Zr5Sn3O (space group P6_3/mcm, No. 193), (10-10)-oriented surface, slab: large
functional: RPBE
adsorption energy of H by RPBE: -0.97 eV

Li15Ge4 (space group I-43d, No. 220), (110)-oriented surface
functional: RPBE
adsorption energy of H by RPBE: -0.45 eV
adsorption energy of OH by RPBE: -2.03 eV
adsorption energy of H less that of OH by RPBE: 1.59 eV

NiAs-type PtSb (space group P63/mmc)
functional: RPBE
adsorption energy of H by RPBE: 0.07 eV
adsorption energy of S by RPBE: 0.06 eV
adsorption energy of H less that of S by RPBE: 0.01 eV

Ce2Ni5Cu5 (space group Pmmm), (001) surface
functional: RPBE
adsorption energy of H by RPBE: -0.58 eV
adsorption energy of S by RPBE: -2.68 eV
adsorption energy of H less that of S by RPBE: 2.09 eV

NiCdIn4 (space group I4/mcm, No. 140), (110)-oriented surface, slab: large
functional: RPBE
remark: relaxed again to a volume 9% larger than its try's
adsorption energy of H by RPBE: 0.127 eV
adsorption energy of CO by RPBE: -0.95 eV
adsorption energy of H less that of CO by RPBE: 1.08 eV

Mn4Al11 (space group P-1), (111) surface
functional: RPBE
adsorption energy of H by RPBE: -0.35 eV
adsorption energy of N by RPBE: -0.86 eV
adsorption energy of H less that of N by RPBE: 0.508 eV

SrCu9Zn2 (space group I4_1/amd, No. 141), (210)-oriented surface
functional: RPBE
remark: relaxed again to a volume 9% larger than its try's
adsorption energy of H by RPBE: -0.28 eV
adsorption energy of CO by RPBE: -0.67 eV
adsorption energy of H less that of CO by RPBE: 0.39 eV

BiCo2O6 (space group P-31m, No. 162), (0001)-oriented surface, slab: large
functional: RPBE
remark: relaxed again to a volume 10% larger than its try's
adsorption energy of H by RPBE: -1.74 eV
adsorption energy of OOH by RPBE: 4.50 eV
adsorption energy of H less that of OOH by RPBE: -6.24 eV

In3GaSb4 (space group P-43m, No. 215), (100)-oriented surface
functional: RPBE
adsorption energy of H by RPBE: 0.64 eV

LuIn2 (space group Cmmm), (131) surface
functional: RPBE
adsorption energy of H by RPBE: -0.45 eV
adsorption energy of OH by RPBE: -1.65 eV
adsorption energy of H less that of OH by RPBE: 1.21 eV

Pd5HgAs (space group P4/mmm), (001) surface
functional: RPBE
adsorption energy of H by RPBE: -0.35 eV

La9Bi5O5 (space group P4/n, No. 85), (001)-oriented surface
functional: RPBE
adsorption energy of H by RPBE: -0.08 eV

Fe5Ni4 (space group I4/mmm, No. 139), (109)-oriented surface, slab: large
functional: RPBE
adsorption energy of H by RPBE: -0.55 eV
adsorption energy of N by RPBE: -0.65 eV
adsorption energy of H less that of N by RPBE: 0.09 eV

B2 YCu, (110)-oriented surface
functional: RPBE
adsorption energy of H by RPBE: -0.656 eV
adsorption energy of CO by RPBE: -1.24 eV
adsorption energy of H less that of CO by RPBE: 0.58 eV

Zr2Ga3 (space group Fdd2)
functional: RPBE
remark: −0.92 eV and −0.92 eV on other faces
adsorption energy of H by RPBE: -0.47 eV

Ac2Pt4Ge (space group P2_1/m, No. 11), (10-1)-oriented surface
functional: RPBE
adsorption energy of H by RPBE: -0.11 eV
adsorption energy of S by RPBE: -1.227 eV
adsorption energy of H less that of S by RPBE: 1.12 eV

TaPd12Sn3 (space group Im-3m, No. 229), (111)-oriented surface
functional: RPBE
adsorption energy of H by RPBE: -0.46 eV

alpha-As2Se3, (010)-oriented surface
functional: RPBE
adsorption energy of H by RPBE: 0.93 eV

Co2Ir (space group P6_3/mmc, No. 194), (0001)-oriented surface, slab: large
functional: RPBE
adsorption energy of H by RPBE: -0.423 eV

TiMnB3 (space group Cmcm, No. 63), (010)-oriented surface
functional: RPBE
adsorption energy of H by RPBE: -0.03 eV
adsorption energy of OH by RPBE: -0.27 eV
adsorption energy of H less that of OH by RPBE: 0.24 eV

Tb2CuGe3 (space group Fmmm, No. 69), (111)-oriented surface
functional: RPBE
adsorption energy of H by RPBE: -0.19 eV
adsorption energy of CO by RPBE: -0.57 eV
adsorption energy of H less that of CO by RPBE: 0.38 eV

BeTe (space group F-43m), (110) surface
functional: RPBE
adsorption energy of H by RPBE: 1.28 eV

Cu3Au-type PdCu3, (111)-oriented surface
functional: RPBE
adsorption energy of H by RPBE: -0.171 eV

Fe2TiO5 (space group C2/c, No. 15), (10-1)-oriented surface
functional: RPBE
adsorption energy of H by RPBE: -0.57 eV

Ta7Nb (space group I4/mmm)
functional: RPBE
adsorption energy of H by RPBE: -0.87 eV
adsorption energy of OH by RPBE: -1.648 eV
adsorption energy of H less that of OH by RPBE: 0.78 eV

NaAu9Zn3 (space group C2/m, No. 12), (001)-oriented surface
functional: RPBE
adsorption energy of H by RPBE: 0.34 eV

fcc Ag, (111)-oriented surface
functional: RPBE
remark: relaxed again to a volume 10% larger than its try's
adsorption energy of H by RPBE: 0.36 eV

Hf2NbTl (space group P4/mmm), (001) surface
functional: RPBE
adsorption energy of H by RPBE: -0.73 eV

SnSb3 (space group R-3m, No. 166), (0001)-oriented surface, slab: large
functional: RPBE
adsorption energy of H by RPBE: 0.283 eV
adsorption energy of CO by RPBE: -0.01 eV
adsorption energy of H less that of CO by RPBE: 0.29 eV

Pd4Te (space group Fdd2, No. 43)
functional: RPBE
adsorption energy of H by RPBE: -0.13 eV
adsorption energy of OOH by RPBE: 4.245 eV
adsorption energy of H less that of OOH by RPBE: -4.37 eV

Mn3Fe2Ge3 (space group P6_3/mcm, No. 193), (0001)-oriented surface
functional: RPBE
adsorption energy of H by RPBE: -0.52 eV

MnP-type IrSi, (011)-oriented surface
functional: RPBE
adsorption energy of H by RPBE: -0.29 eV
adsorption energy of CO by RPBE: -1.083 eV
adsorption energy of H less that of CO by RPBE: 0.80 eV